{"formula": "rhombohedral CsLi2SbBr6", "sg": "#148", "xc": "DFT-LDA", "theoretical band gap E_g [eV]": 2.81}
{"formula": "hexagonal Ru5Ni", "sg": "#187", "case": "using the Ru5Pt cell parameters", "xc": "r²SCAN+rVV10", "D(E) averaged from about 0.2 eV below to about 0.2 eV above E_F [states/eV per atom]": 1.013}
{"formula": "monoclinic ScSeF", "sg": "#12", "case": "+0.75% (001) biaxial strain", "xc": "GW (G₀W₀@r²SCAN)", "theoretical direct band gap [eV]": 3.321}
{"formula": "orthorhombic MnPd2PtO6", "sg": "#65", "xc": "DFT (PBEsol)", "mean atomic volume [Å^3/atom]": 11.0}
{"formula": "monoclinic CoTlSi", "sg": "#11", "xc": "MACE-MPA-0 (machine-learned potential)", "ΔE_f [eV per atom]": 0.01}
{"formula": "orthorhombic CSe2 (carbon diselenide)", "sg": "#64", "case": "P = 6 GPa", "xc": "DFT-LDA", "theoretical band gap E_g [eV]": 0.00}
{"formula": "tetragonal Ta3Li2", "sg": "#139", "xc": "HSE06 hybrid DFT", "D(E) averaged from about 0.2 eV below to about 0.2 eV above E_F [states/eV per atom]": 0.587, "isotropic shear modulus μ (Hill approximation) [GPa]": 30.23, "polycrystalline Young's modulus (Hill) [GPa]": 78.21, "elastic stiffness coefficient c11 [GPa]": 129.6, "elastic stiffness coefficient c12 [GPa]": 78.94, "elastic stiffness coefficient c13 [GPa]": 35.01}
{"formula": "rhombohedral CaSc2B2O7", "sg": "#155", "case": "P = 2 GPa", "xc": "r2SCAN meta-GGA", "remark": "without LO-TO splitting", "maximum zone-center phonon frequency (no LO-TO splitting) [cm-1]": 1258}
{"formula": "TiAg5", "sg": "P-62m", "xc": "r2SCAN meta-GGA", "mean atomic volume [Å^3/atom]": 17.0}
{"formula": "orthorhombic ordered Mg0.75Zn0.25O", "sg": "#65", "case": "P = 4 GPa", "xc": "PET-MAD-S 1.6 (machine-learned potential)", "mean atomic volume [Å^3/atom]": 9.2}
{"formula": "trigonal ordered Mo0.5W0.5Te2", "sg": "#164", "case": "m/n superlattice, m = 2, n = 2", "xc": "HSE12s", "theoretical band gap E_g [eV]": 1.07}
{"formula": "monoclinic Cd4S3O", "sg": "#8", "xc": "PET-OMAD-S (machine-learned potential)", "isotropic shear modulus μ (Hill approximation) [GPa]": 15.73, "polycrystalline Young's modulus (Hill) [GPa]": 43.67, "frequency of the highest optical mode at Γ in the computed cell [cm-1]": 384.8, "Poisson's ratio (Voigt–Reuss–Hill average)": 0.388, "speed of sound (longitudinal, polycrystalline) [km s⁻¹]": 4.058, "v_t (polycrystal) [km s⁻¹]": 1.734}
{"formula": "tetragonal Sc2RuCd2", "sg": "#139", "xc": "r²SCAN+SOC", "ΔE_f [eV per atom]": -0.47}
{"formula": "VTaNbIr", "sg": "F-43m", "case": "on the lattice of TiTaNbIr", "xc": "r2SCAN meta-GGA", "remark": "without LO-TO splitting", "maximum zone-center phonon frequency (no LO-TO splitting) [cm-1]": 221}
{"formula": "SrSnSe2", "sg": "R-3m", "xc": "DFT-LDA", "remark": "without LO-TO splitting", "maximum zone-center phonon frequency (no LO-TO splitting) [cm-1]": 159}
{"formula": "Cs2Cd2SPo2", "sg": "C2/m", "case": "+3% uniaxial strain along [001], other dimensions held", "xc": "HSE06 hybrid DFT", "remark": "without LO-TO splitting", "maximum zone-center phonon frequency (no LO-TO splitting) [cm-1]": 300}
{"formula": "trigonal Al2BAs3", "sg": "#156", "xc": "r2SCAN meta-GGA", "softest optical mode frequency at q = 0 (negative if unstable) [cm-1]": 70.28, "directionally averaged lattice thermal conductivity κ_L at 300 K [W/(m·K)]": 35.53, "lattice contribution to the thermal conductivity normal to the c axis at 300 K [W/(m·K)]": 37.00, "c-axis phonon thermal conductivity κ_ph at T = 300 K [W/(m·K)]": 32.59, "lattice thermal conductivity (κ_xx + κ_yy + κ_zz)/3 at 300 K with one isotope per element [W/(m·K)]": 35.72}
{"formula": "orthorhombic VO2 (vanadium dioxide)", "sg": "#58", "case": "using the MnO2 cell parameters", "xc": "DFT (PBEsol)", "D(E) averaged from about 0.2 eV below to about 0.2 eV above E_F [states/eV per atom]": 0.499, "spin polarization ratio near the Fermi energy [%]": 88.61, "maximum local spin moment [μ_B]": 0.781}
{"formula": "tetragonal EuPtSn2Si", "sg": "#107", "xc": "HSE06 hybrid DFT", "mean atomic volume [Å^3/atom]": 23.0}
{"formula": "Hf3ZrTi2Au3Cu3", "sg": "Cmm2", "case": "+2.4% uniaxial strain along [001]", "xc": "DFT (PBEsol)", "mean atomic volume [Å^3/atom]": 17.0}
{"formula": "orthorhombic ordered In0.8Ga0.2Sb", "sg": "#44", "xc": "PET-OMat-S (machine-learned potential)", "mean atomic volume [Å^3/atom]": 35.2}
{"formula": "tetragonal MoZnAl2", "sg": "#139", "xc": "DFT (PBEsol)", "ΔE_f [eV per atom]": -0.26}
{"formula": "monoclinic Mg6TeS5", "sg": "#6", "xc": "vdW-DF-cx", "effective mass of electrons [mₑ]": 0.24}
{"formula": "orthorhombic Ca2CdCuGa6", "sg": "#21", "xc": "rev-vdW-DF2", "remark": "doubtful: it includes the strain energy of another functional's geometry", "ΔE_f [eV per atom]": -0.36}
{"formula": "Fe2GaB2", "sg": "P2/m", "xc": "PBEsol+DMFT", "largest lasting magnetic moment of any d shell in the paramagnetic regime [μ_B]": 0.746, "largest instantaneous d-shell moment m_inst [μ_B]": 1.819, "mass enhancement m*/m": 2.182}
{"formula": "rhombohedral MgGa2HfO6", "sg": "#146", "xc": "MN15", "theoretical direct band gap [eV]": 7.645}
{"formula": "hexagonal BaCaOS", "sg": "#186", "xc": "SevenNet-0 (machine-learned potential)", "mean atomic volume [Å^3/atom]": 26.5}
{"formula": "monoclinic Mg3Pt6CoNi2", "sg": "#12", "xc": "r²SCAN+rVV10", "D(E) averaged from about 0.4 eV below to about 0.4 eV above E_F [states/eV per atom]": 0.558, "spin polarization ratio near the Fermi energy [%]": -40.73, "maximum local spin moment [μ_B]": 2.281, "mixing enthalpy with respect to Cmmm MgPt2Ni and Cmmm MgPt2Co [meV atom⁻¹]": -7.480}
{"formula": "TiSiC2", "sg": "P3m1", "case": "at 6 GPa", "xc": "DFT (PBEsol)", "remark": "without LO-TO splitting", "maximum zone-center phonon frequency (no LO-TO splitting) [cm-1]": 750}
{"formula": "tetragonal VMnAl", "sg": "#107", "xc": "optB88-vdW", "ΔE_f [eV per atom]": -0.32}
{"formula": "Ba2AuP", "sg": "Fm-3m", "case": "+1.5% biaxial strain in the (111) plane", "xc": "HISS+SOC", "theoretical direct band gap [eV]": 1.399}
{"formula": "rhombohedral SnB2TiS6", "sg": "#148", "case": "-0.5% (0001) biaxial strain", "xc": "PET-OMat-S (machine-learned potential)", "mean atomic volume [Å^3/atom]": 20.3}